r2SCAN predicts that trigonal Li1 S1 Sc1 Te1 (P3m1) has a static dielectric constant ε_0 of 14.4.
PBEsol gives Rb2PdF6 (P-3m1) (at 5 GPa) a static dielectric constant ε_0 of 5.1.
r2SCAN gives chalcopyrite ZnGeP2 (-1% biaxial strain in the (110) plane) a static dielectric constant ε_0 of 12.0. Experimentally, unstrained ZnGeP2 (chalcopyrite, I-42d) has a static permittivity of 11.48.
r2SCAN+D3(BJ)-ATM gives tetragonal As1 Ga1 In4 P4 (I-4m2) (remark: doubtful) a static dielectric constant ε_0 of 12.9.
r2SCAN predicts that beta-HfMo2O8 has a static dielectric constant ε_0 of 12.7.
PBEsol gives YNiSb (F-43m) (remark: doubtful) a static dielectric constant ε_0 of 21.1.
r2SCAN predicts that rhombohedral calcium titanium oxide (CaTiO3) (R-3) has a static dielectric constant ε_0 of 18.1. In the lab, CaTiO3 (Pnma) shows a static permittivity of 165 (293 K, approximate value).
r2SCAN predicts that Cs2SrCd2S4 (C2/m) (on the lattice of Cs2SrZn2S4) has a static dielectric constant ε_0 of 8.6.
r2SCAN+D3(BJ)-ATM gives CuAl3P2Se2 (P-4m2) (remark: doubtful) a static dielectric constant ε_0 of 9.1.
r2SCAN+D3(BJ)-ATM gives tetragonal Hf1 S8 Si2 Ti1 (I-4m2) (remark: doubtful) a static dielectric constant ε_0 of 17.4.
r2SCAN gives orthorhombic thallium niobium oxide (TlNbO4) (Pnc2) (on the lattice of InNbO4) a static dielectric constant ε_0 of 28.4.
PBEsol gives rhombohedral As1 Cl1 Sr2 (R-3m) (+1% biaxial strain in the (0001) plane) a static dielectric constant ε_0 of 15.2.